PET-OMAD-S (machine-learned potential) gives In₂AgSn₂ [P-3m1] a lowest optical phonon frequency at Γ (imaginary shown as negative) of 50.56 cm-1.
r2SCAN gives SrLa₂ZrO₆ [R3] a lowest optical phonon frequency at Γ (imaginary shown as negative) of 112.7 cm-1, an average high-frequency dielectric constant of 4.078, a n∞ (orientational average) of 2.019 and a Δn (ne − no) of -0.057.